Simulation summary

r2SCAN on r2SCAN+rVV10 geometries run on Si32C16O48H32 supercell representing OSG (SiCOH) with one CH2 bridge per three oxygen bridges, reaction Si-C + HCl → Si-Cl + H-C of one molecule with one Si-C bond, representative scissile bond of 1.85 Å, attacked Si center bearing 2 O and 2 C, departing C bearing 2 H and 2 Si, angled 110°, 110° and 111° from that bond (remark: not checked against measurements; the glass is a bond-switching model) finished: energy of the pre-reaction complex relative to the gas-phase molecule and the bare glass = -0.28 eV
rev-vdW-DF2 on r2SCAN+rVV10 geometries run on glassy Si2N2O, reaction Si-O + NH3 → Si-NH2 + H-O of one molecule with one Si-O bond, a single 1.63 Å bond, picked for its low TS energy, between the attacked Si (bound to 3 O, 1 N) and the leaving O (bound to 2 Si, bond angle 120°) (remark: not checked against measurements; a learned potential made the glass) finished: energy of the pre-reaction complex relative to the gas-phase molecule and the bare glass = -0.97 eV
rev-vdW-DF2 on r2SCAN+rVV10 geometries run on organosilicate glass (SiCOH) with two methyl groups to three Si (modelled as Si27C18O45H54), reaction Si-O + HF → Si-F + H-O of one molecule with one Si-O bond, at one 1.64 Å bond picked for a low product, with the attacked Si bonded to 3 O and 1 C, and the leaving O to 2 Si at an angle of 134° to the bond (remark: not checked against measurements; the glass is a bond-switching model) finished: energy of the pre-reaction complex relative to the gas-phase molecule and the bare glass = -0.32 eV
r2SCAN+rVV10 run on glassy MgSiO3, reaction Si-O + H2O → Si-OH + H-O of one molecule with one Si-O bond, one representative site: d(Si–O) = 1.62 Å, attacked Si neighbors 4 O, leaving O neighbors 1 Si + 2 Mg, ∠Si–O–X = 98°, 130° from this bond (remark: not checked against measurements; a learned potential made the glass; other bonds change too; the search is unsure in glasses with a metal) finished: energy of the pre-reaction complex relative to the gas-phase molecule and the bare glass = -1.20 eV
r2SCAN+rVV10 run on hydrogenated amorphous silicon carbonitride (SiCN:H) with 21% H (modelled as Si46N32C26H28), reaction Si-C + H2O → Si-OH + H-C of one molecule with one Si-C bond, at one 1.92 Å bond picked for a low transition state, with the attacked Si bonded to 2 N and 2 C, and the leaving C to 1 H and 3 Si at angles of 84°, 111° and 113° to the bond (remark: not checked against measurements; the glass is a bond-switching model; this glass's gap and easiest reactions may be those of defects; counted from a lower form of the glass) finished: energy of the pre-reaction complex relative to the gas-phase molecule and the bare glass = -0.03 eV
rev-vdW-DF2 on r2SCAN+rVV10 geometries run on P-doped silica glass (PSG, atomic P/Si = 1/8, Si32P4O74 supercell), reaction P-O + HF → P-F + H-O of one molecule with one P-O bond, attack on P in one PO4 unit, breaking a representative 1.57 Å bond to the O that bridges 1 P and 1 Si at 132° (remark: not checked against measurements; the glass is a bond-switching model) finished: energy of the pre-reaction complex relative to the gas-phase molecule and the bare glass = -0.18 eV
r2SCAN on r2SCAN+rVV10 geometries run on hydrogenated amorphous silicon carbonitride (SiCN:H) with 39% H (modelled as Si36N22C28H54), reaction Si-N + HBr → Si-Br + H-N of one molecule with one Si-N bond, at one 1.76 Å bond picked for a low transition state, with the attacked Si bonded to 1 H, 1 N and 2 C, and the leaving N to 3 Si at angles of 112° and 128° to the bond (remark: not checked against measurements; the glass is a bond-switching model; the molecule is no longer intact at the start) finished: energy of the pre-reaction complex relative to the gas-phase molecule and the bare glass = -0.25 eV
rev-vdW-DF2 on r2SCAN+rVV10 geometries run on glassy Hf2Si2O5N2, reaction Si-O + H2O → Si-OH + H-O of one molecule with one Si-O bond, Si bonded to 3 O and 1 N is attacked and O bonded to 1 Si and 2 Hf leaves, its back bonds at 90° and 138° to the one 1.64 Å bond chosen for a low TS (remark: not checked against measurements; a learned potential made the glass; other bonds change too; the search is unsure in glasses with a metal) finished: energy of the pre-reaction complex relative to the gas-phase molecule and the bare glass = -0.77 eV